| Compound | Space group | System | Theory | Remark | E_surf [J m⁻²] |
|---|---|---|---|---|---|
| Ir2RhAl8 | Immm | (001) surface, 5.7 Å film | PET-OMat-S (machine-learned potential) | - | 1.69 |
| LaK3Br6 | #148 | (11-20)-oriented surface, 16.5 Å film | PET-OMat-S (machine-learned potential) | - | 0.17 |
| VTiW2O8 | #44 | (100)-oriented surface, 10.1 Å film | HSE06 | doubtful: it includes the strain energy of another functional's geometry | 0.22 |
| laurionite-type HPbOI | - | (010)-oriented surface, 4.2 Å film | PBEsol | - | 0.20 |
| PdCo2 | #189 | (10-10)-oriented surface, 7.8 Å film | PBEsol | - | 2.29 |
| RuHf2 | #123 | (110)-oriented surface, 6.8 Å film | PBEsol | - | 2.13 |
| Al3CuY3Si2 | #189 | (10-10)-oriented surface, 17.8 Å film | PBEsol | - | 1.37 |
| Ga2RuCa | #166 | (11-20)-oriented surface, 6.3 Å film | r2SCAN | - | 1.35 |
| Ga3RhIr2Mg3 | #189 | (10-10)-oriented surface, 18.8 Å film | LDA | doubtful: it includes the strain energy of another functional's geometry | 1.91 |
| ordered InP0.8Sb0.2 | #8 | (010)-oriented surface, 6.4 Å film | r2SCAN+D3(BJ)-ATM | - | 0.76 |
| GaCuGe | #216 | (110)-oriented surface, 10.2 Å film | r2SCAN | - | 0.89 |
| PtMnGe | #187 | (11-20)-oriented surface, 4.2 Å film | MS-B86bl | doubtful: it includes the strain energy of another functional's geometry | 1.26 |